Computed values

ordered In0.5Ga1.5O3 (#2) by HSE06, of the electrons alone, at long wavelengths -> refractive index 1.905, birefringence 0.054
Au6Sr (#139) by r²SCAN -> formation energy -0.39 eV per atom
FeO (iron(II) oxide) (#12) by HSE06 -> calculated band gap 2.29 eV
ordered MgSe0.5S0.5 (#166) by r²SCAN -> volume 19.0 Å³ per atom